First-principles data

Pt2Hf [Pnma], (1 0 0) slab by r2SCAN → surface energy 1.90 J m-2
SrLi2Ge [Pmmn], (0 1 1) slab by PBE → surface energy 0.50 J m-2
CuLa [Pm-3m], (1 1 0) slab by PBE → surface energy 0.74 J m-2
Cu [Fm-3m], (111) surface by PBE → surface energy 1.33 J m-2; vs lab value: Cu (Fm-3m): mean surface energy 1.65 J/m²
caesium silver bismuth chloride double perovskite, (1 1 0) slab by vdW-DF3-opt2 → surface energy 0.27 J m-2
Sc5CO4 [I4/m], (1 0 0) slab by r2SCAN → surface energy 1.55 J m-2
La4NiBe [Amm2], (015) surface by r2SCAN → surface energy 0.80 J m-2
Ta6HfMg2O11 [P-3m1], (01-11) slab by r2SCAN → surface energy 1.61 J m-2
ScLuLa2O6 [R3], (01-15) slab by r2SCAN → surface energy 1.38 J m-2
SnCuLi2 [F-43m], (3 3 1) slab by r2SCAN → surface energy 0.82 J m-2
RhAc2SiAs [P4/nmm], (0 0 1) slab by r2SCAN → surface energy 0.48 J m-2
SnGaBaH [P3m1], (10-11) slab by r2SCAN+rVV10 (remark: may be polar) → surface energy 0.90 J m-2
ReHf [Pm-3m], (2 1 0) slab by PBE → surface energy 2.73 J m-2
Mo5N6 [P63/mcm], (11-22) surface by r2SCAN → surface energy 2.67 J m-2
half-Heusler MgPtSb [F-43m], (331) surface by r2SCAN → surface energy 0.99 J m-2
Ba3PdO [Pnma], (001) surface by r2SCAN+rVV10 → surface energy 0.51 J m-2
Cu2As [P4/nmm], (0 0 1) slab by PBE → surface energy 0.58 J m-2
AuNi2Mg3La3 [P-6], (20-21) slab, no spin by r2SCAN → surface energy 0.97 J m-2
LuDyS3 [Pnma], (1 0 0) slab by r2SCAN → surface energy 0.69 J m-2
IrPtGe [Pnma], (210) surface by r2SCAN → surface energy 1.86 J m-2
Ni5CuSi2 [P4/mmm], (112) surface, no spin by PBE → surface energy 1.61 J m-2
barium monosilicide [I4_1/amd], (0 0 1) slab by PBE → surface energy 0.19 J m-2
YThN2 [I41/amd], (001) surface by r2SCAN → surface energy 1.15 J m-2
CuNF [P-3m1], (0001) slab by r2SCAN+D4 → surface energy 0.14 J m-2
InPt2La2 [P4/mbm], (2 1 1) slab by r2SCAN → surface energy 0.96 J m-2
La3Mg3Ni2Al [P-62m], (0001) surface, no spin by r2SCAN → surface energy 0.94 J m-2
Ba2(O2)Cl2 [C2/m], (001) surface by vdW-DF-cx → surface energy 0.11 J m-2
Pb4Bi3Te9 [R-3m], (0001) surface by r2SCAN → surface energy 0.07 J m-2
TiFe2Si [Fm-3m], (3 3 1) slab, no spin by r2SCAN+rVV10 → surface energy 3.66 J m-2
SnCs2O2 [P2_1/c], (1 0 0) slab by r2SCAN+rVV10 → surface energy 0.34 J m-2
Cs3C8 [R-3m], (0001) surface by r2SCAN+rVV10 → surface energy 0.12 J m-2
Pd6P [I4/mmm], (1 0 2) slab by r2SCAN → surface energy 1.60 J m-2